First-principles data

crystal, theory, remark, activation energy for diffusion along [1-10] (including any defect formation energy) [eV], activation energy for diffusion along [11-2] (including any defect formation energy) [eV], change in diffusion activation energy from bulk to boundary (direction of lowest activation energy) [eV], "lowest grain-boundary diffusion activation energy relative to bulk, including the segregation energy [eV]"
grain boundary diffusion of S along the Σ3(111)[1-10] symmetric tilt boundary of fcc Rh, RPBE, the same calculation in r2SCAN missed its lab check, 2.00, 2.00, -0.08, -0.16